Simulation summary

otherwise adsorbate-free Al₀.₂₅Ga₀.₇₅N(101̄0) surface, reaction CH3* + H* → CH4(g) (recombinative desorption) at two bonded surface atoms (Ga-CH3 and N-H), lateral cell area of 1.29 nm²
functional: transition-state theory on RPBE//r2SCAN+rVV10
remark: r2SCAN+rVV10 missed its lab check on barriers; one random arrangement of the alloy
log10 of the rate constant of crossing the barrier in s⁻¹ (700 °C): 1.2
log10 of the rate constant of crossing the barrier in s⁻¹ (900 °C): 3.2
log10 of the rate constant of crossing the barrier in s⁻¹ (1100 °C): 4.6

a-InGaZnO₄ at a low density of 4.75 g/cm³, O atom (neighbours Ga at 1.92 Å (which has 4 O), In at 2.19 Å (5 O), In at 2.23 Å (5 O), Zn at 2.23 Å (4 O); 3.85 Å from the defect) at an O vacancy (charge 0; the missing O was bonded to 2 Ga and 1 Zn; nearest metals Ga at 2.1 Å, Ga at 2.4 Å, Zn at 2.6 Å, In at 3.6 Å and In at 3.6 Å), spectral broadening 1 eV, measured ZnO peak used as the energy calibration standard
functional: LAK with a full core hole on r2SCAN geometries
remark: not checked against measurements; a learned potential made the glass
peak cross-section of the O K-edge absorption (1st of 4 peaks): 1.08 Mb
peak cross-section of the O K-edge absorption (2nd of 4 peaks): 0.75 Mb
peak cross-section of the O K-edge absorption (3rd of 4 peaks): 0.68 Mb
peak cross-section of the O K-edge absorption (4th of 4 peaks): 0.40 Mb

gas-phase reaction Ta(vinyl)F4 → TaHF4 + C2H2
functional: ωB97M(2)//PBE0-D3(BJ)
remark: not checked against measurements
reaction enthalpy at 298 K: 191.5 kJ/mol

gaseous GaF2Br, name: bromodifluorogallium
functional: r2SCAN-D4//ωB97X-D3(BJ)
remark: not checked against measurements
adiabatic ionization energy: 11.36 eV
vertical electron affinity: 0.73 eV
adiabatic electron affinity: 2.00 eV
anion vertical detachment energy: 3.23 eV

gas-phase dissociative ionization e⁻ + AlHPh → AlPh⁺ + H + 2 e⁻
functional: PBE0-D3(BJ)//ωB97X-D3(BJ)
remark: not checked against measurements
thermochemical threshold energy at 0 K: 9.43 eV

monoclinic HfO₂ [P2₁/c], oxygen vacancy neighboring a silicon dopant on a hafnium site, charge +1, spin 1/2, on the O site with 3 Hf at a mean 2.08 Å, about C1 symmetry, nucleus: Hf with 6 O at 2.02 to 2.24 Å, with the most spin
functional: PBEsol on HSE06 geometries
remark: hardly checked against measurements for such a metal; this charge is never the stable one; the orbital term is left out, and may be large; the isotropic part lacks core polarization
isotropic ¹⁷⁷Hf hyperfine coupling a: 256 MHz
axial ¹⁷⁷Hf hyperfine coupling b (A∥ = a + 2b): 15.3 MHz

the gas-phase dissociative ionization e⁻ + InH2Br → InH2⁺ + Br + 2 e⁻
functional: r2SCAN-D4//ωB97X-D3(BJ)
remark: not checked against measurements
thermochemical threshold energy at 0 K: 10.47 eV

gaseous MnOCl, name: chlorooxomanganese
functional: binary-encounter-Bethe (BEB) theory on Hartree-Fock orbitals with an ωB97M-V threshold
remark: not checked against measurements; its ionization threshold is unsure; Hartree-Fock's electronic state may differ from DFT's; spin-contaminated
total electron-impact ionization cross section at 12 eV: 0.0642 Å²
total electron-impact ionization cross section at 15 eV: 0.901 Å²
total electron-impact ionization cross section at 20 eV: 2.53 Å²
total electron-impact ionization cross section at 30 eV: 4.81 Å²
total electron-impact ionization cross section at 50 eV: 6.80 Å²
total electron-impact ionization cross section at 70 eV: 7.33 Å²

gaseous Si(NEtMe)(OMe), name: (ethylmethylamido)(methoxo)silicon
functional: ωB97M-V//ωB97X-D3(BJ)
remark: not checked against measurements
adiabatic ionization energy: 7.97 eV

the reaction Al(N(CH3)2)2Cl* → Al(N(CH3)2)2* + Cl* on Al/Sc-terminated Al3Sc(111)
functional: harmonic transition-state theory on rev-vdW-DF2
remark: this method missed its lab check on barriers
log10 of the forward rate constant in s⁻¹ (200 °C): 9.4
log10 of the forward rate constant in s⁻¹ (300 °C): 10.2
log10 of the forward rate constant in s⁻¹ (400 °C): 10.8
log10 of the backward rate constant in s⁻¹ (300 °C, per site at unit coverages): 8.8
log10 of the reaction probability per collision from the gas (300 °C): 0.0

InP, gallium dopant on a phosphorus site, N↑ − N↓ equivalent to 1 μB at q = -1 and 0 μB at q = -2
functional: HSE06 hybrid DFT
remark: such values missed their lab check
emission width at 0 K (hole capture at charge -2): 0.15 eV

PhSH adsorbed on Si(100)-(2×1), with one OH and one H on each dimer, and every OH on the same side of the row, molecularly adsorbed at 0.85 per nm²
functional: HSE06-D3//r2SCAN+rVV10
remark: not checked against measurements
adsorption energy (negative if bound): -0.74 eV

aqueous [Zn(C2H4NO2)(OH)(H2O)3], octahedral, singlet, ligand bound by 1 amine N and 1 carboxyl O; ligand, in any protonation state: glycinate
functional: ωB97M-V/SMD//B3LYP-D4 with no outer waters
HOMO energy: -9.635 eV
LUMO energy (may be a diffuse state): 0.570 eV
continuum solvation energy: -185.7 kJ/mol
dipole moment: 6.21 D

the gas-phase dissociative electron attachment e⁻ + Zn(OH)(hfac) → Zn(hfac) + OH⁻, hfac: hexafluoroacetylacetonato
functional: r2SCAN-D4//ωB97X-D3(BJ)
remark: not checked against measurements
thermochemical threshold energy at 0 K: 2.37 eV

step in which adsorbed MoOCl₄ and adsorbed Zn react to give adsorbed MoOCl₃ and adsorbed ZnCl on Mo(110)
functional: harmonic transition-state theory on rev-vdW-DF2
remark: this method missed its lab check on barriers; only an estimate, as no saddle converged
log10 of the forward rate constant in s⁻¹ (200 °C, per site at unit coverages): 11.1
log10 of the forward rate constant in s⁻¹ (300 °C, per site at unit coverages): 11.3
log10 of the forward rate constant in s⁻¹ (400 °C, per site at unit coverages): 11.4
log10 of the backward rate constant in s⁻¹ (300 °C, per site at unit coverages): 7.4

cation-codoped polar orthorhombic ZrO₂ containing Ca (3.12% of cation sites) and Mo (3.12% of cation sites), stress-free, Zr₃₀CaMoO₆₄ SQS supercell, one configuration
functional: GGA-PBEsol
mean static permittivity (at fixed strain): 27.9
static permittivity along the long axis a (at fixed strain): 23.7
static permittivity along b (at fixed strain): 30.2
static permittivity along the polar axis c (at fixed strain): 29.9

alpha-Al2O3 [R-3c], C on Al's site next to F on O's site, charge +2, C1 symmetry, local vibrational mode: the 2nd highest of 3
functional: r2SCAN meta-GGA
remark: its lab check passed, but had no case like this
harmonic wavenumber: 1386 cm-1
harmonic wavenumber (¹³C in place of ¹²C at the defect's C): 1345 cm-1

clean C54-TiSi₂(001), O atom (bonded to C, and to Si and Ti of the surface) of intact adsorbed acetone, adsorption density 0.64 nm⁻²
functional: PBEsol ΔSCF on r2SCAN+rVV10 geometries
remark: its lab check passed, but had no case like this; the thin slab distorts; the surface is metastable, as it has a lower form
core-level O 1s binding energy (from the Fermi level, calibrated to one measured line): 531.88 eV

gaseous SbI, name: antimony monoiodide
functional: binary-encounter-Bethe (BEB) theory on Hartree-Fock orbitals with an ωB97M-V threshold
remark: not checked against measurements
electron-impact ionization rate coefficient (Maxwellian electrons, kT = 2 eV): 1e-15 m³/s
electron-impact ionization rate coefficient (Maxwellian electrons, kT = 3 eV): 5.9e-15 m³/s
electron-impact ionization rate coefficient (Maxwellian electrons, kT = 5 eV): 2.8e-14 m³/s
electron-impact ionization rate coefficient (Maxwellian electrons, kT = 10 eV): 1.1e-13 m³/s

amorphous In-Ga-Zn oxide (In:Ga:Zn = 1:2:1), In atom (neighbours O at 2.09, 2.14, 2.14 and 2.14 Å; nearest metal Ga at 3.13 Å; 1.73 Å from the defect) with the most spin in its sphere at an O vacancy holding one H (charge 0; as H on metal; the missing O was bonded to 1 In and 2 Ga; nearest metals In at 1.7 Å, Ga at 1.8 Å, In at 2.7 Å, Ga at 2.8 Å and Ga at 3.3 Å)
functional: r2SCAN meta-GGA
remark: a learned potential made the glass; it may ionize in a larger cell; this form is never the stable one in HSE06
net s spin on the atom (in its PAW sphere): 0.071 electrons
net p spin on the atom (in its PAW sphere): 0.051 electrons
net d spin on the atom (in its PAW sphere): 0.008 electrons

gas-phase reaction Hf(CH3O)3Cp + SiF(OH)(OSiH3)2 → Hf(OSiF(OSiH3)2)(CH3O)2Cp + CH3OH, second reactant: a molecular model of a silanol beside a fluoride; surface modeled: silica
functional: transition-state theory with Eckart tunneling on r2SCAN-D4//ωB97X-D3(BJ)
remark: not checked against measurements; overstated, as the saddle lies below the reactants
log10 of the rate constant in cm³ molecule⁻¹ s⁻¹ (100 °C, high-pressure limit): -12.6
log10 of the rate constant in cm³ molecule⁻¹ s⁻¹ (200 °C, high-pressure limit): -13.9
log10 of the rate constant in cm³ molecule⁻¹ s⁻¹ (300 °C, high-pressure limit): -14.7
log10 of the rate constant in cm³ molecule⁻¹ s⁻¹ (400 °C, high-pressure limit): -15.2

unsupported (111) nanosheet comprising 3 cationic layers of m-ZrO₂ (P21/c), relaxed in-plane lattice parameters, as-cut surface areas, clean surfaces
functional: LDA on r2SCAN+rVV10 geometries
remark: not checked against measurements
surface energy (mean of both faces): 1.35 J/m²
energy relative to the bulk monoclinic (P21/c) phase: 694.0 meV per cation
magnitude of the difference between its faces' vacuum levels: 0.00 eV

step in which adsorbed CH₃N(CH₃)CH₂C(CH₃)(O)O and adsorbed O react to give adsorbed CH₃N(CH₃)CHC(CH₃)(O)O and adsorbed OH on Cu(111)
functional: harmonic transition-state theory on optB88-vdW//rev-vdW-DF2
remark: the same calculation in rev-vdW-DF2 missed its lab check on barriers
log10 of the forward rate constant in s⁻¹ (200 °C, per site at unit coverages): 4.2
log10 of the forward rate constant in s⁻¹ (300 °C, per site at unit coverages): 6.0
log10 of the forward rate constant in s⁻¹ (400 °C, per site at unit coverages): 7.3
log10 of the backward rate constant in s⁻¹ (300 °C, per site at unit coverages): 5.7

gas-phase reaction MoCl3(OH)2 → MoCl3(OH) + OH
functional: a collision-limit estimate on ωB97M(2)//PBE0-D3(BJ)
remark: not checked against measurements
log10 of an upper bound on the high-pressure rate constant in s⁻¹ (200 °C): -13.2
log10 of an upper bound on the high-pressure rate constant in s⁻¹ (300 °C): -7.7
log10 of an upper bound on the high-pressure rate constant in s⁻¹ (400 °C): -3.8

gas-phase dissociation GaMe3(OH2)⁻ (in loosely held pieces) → GaMe2(OH2)⁻ (as loosely held pieces) + CH3
functional: ωB97M-V//ωB97X-D3(BJ)
remark: not checked against measurements; the ion is at best metastable; a dipole-bound anion wouldn't show in this basis
dissociation energy at 0 K: 1.96 eV

aqueous cleavage of the Si-Si bond of SiH2-SiH2 in the ring SiH2(SiH2)4 (a cluster model of amorphous silicon) by F⁻, 3 extra explicit H2O, [etchant] = 1 M, associative pathway
functional: LC-ωPBE-D3(BJ)/SMD//B3LYP-D4
remark: this method missed its lab check
Gibbs energy of the product complex relative to the separated reactants (25 °C): -23.5 kJ/mol

the gas-phase dissociative ionization e⁻ + SnMe(NH2)3 → SnMe(NH2)2 + NH2⁺ + 2 e⁻
functional: CCSD(T)//ωB97X-D3(BJ)
remark: not checked against measurements
thermochemical threshold energy at 0 K: 14.37 eV

clean ruthenium (0001) surface, reaction HfCl4 → HfCl3* + Cl* at a full inhibitor layer of butanethiol (bound by BuSH → C4H9S* + ½ H2; 5.7 per nm²), less one molecule per cell,, 1.57 nm² surface unit cell, gas-phase pressure of 10 Pa
functional: transition-state theory on r2SCAN+rVV10
remark: not checked against measurements; from a constrained structure, not a true saddle; the top may be a constrained point on the way into the layer; with estimated vibrations
Arrhenius activation energy of the reaction from the adsorbed state (250 °C): 0.65 eV
log10 of the prefactor of the reaction from the adsorbed state in s⁻¹ (250 °C): 12.1
log10 of the rate constant of the reaction from the adsorbed state in s⁻¹ (250 °C): 5.8
log10 of the reverse rate constant in s⁻¹ (250 °C): -0.2
log10 of the forward rate per site in s⁻¹, ignoring the reverse reaction (250 °C): -3.6

amorphous indium gallium zinc oxide with an atomic ratio of In:Ga:Zn = 1:1:2, O atom (neighbours Ga at 1.86 Å (which has 4 O), Zn at 1.93 Å (4 O), Zn at 1.98 Å (4 O), Zn at 2.27 Å (4 O); 2.73 Å from the defect) at an O vacancy (charge 0; the missing O was bonded to 1 Ga and 2 Zn; nearest metals Ga at 1.5 Å, Zn at 1.6 Å, Zn at 1.7 Å, Zn at 3.2 Å and Ga at 3.3 Å), spectral broadening 1 eV, measured ZnO peak used as the energy calibration standard
functional: LAK with a full core hole on r2SCAN geometries
remark: not checked against measurements; a learned potential made the glass
peak cross-section of the O K-edge absorption (1st of 2 peaks): 1.17 Mb
peak cross-section of the O K-edge absorption (2nd of 2 peaks): 0.35 Mb

F/NH-terminated β-Si₃N₄(0001) (6.0 F/nm², 6.0 NH/nm²) after adsorption of 4.0 HF/nm², A = 1.50 nm² per surface cell
functional: r2SCAN+rVV10
remark: a rebuilt layer, which a real surface needn't reach; from a provisional projection
mean ICOHP of the intact back bonds to N before the modification (lifted surface Si bonded to 1 F of the added atoms): -8.49 eV
mean ICOHP of the intact back bonds to N after the modification (lifted surface Si bonded to 1 F of the added atoms): -8.74 eV

CHI₂ + Cl⁺ + 2e⁻ channel in the electron ionization of gas-phase CHClI₂
functional: ωB97M-V//ωB97X-D3(BJ)
thermochemical threshold energy at 0 K: 16.13 eV

silanol-terminated SiO₂ (α-cristobalite, (101) face) with 4.9 single ≡Si–OH sites per nm², O atom (in C2F3O2; bonded to C, and to Si of the surface) of the adsorbed product of the step OH* + CF3COOH → O2CCF3* + H2O, adsorption density 0.61 nm⁻²
functional: r2SCAN on r2SCAN+rVV10 geometries
remark: the product may have lower forms
Bader charge of O (ground state): -1.37 e
Bader charge of O (with the core hole, counting its charge): -0.78 e
adsorbate's gain of Bader electrons with the core hole (which overstates the charge transfer): 0.14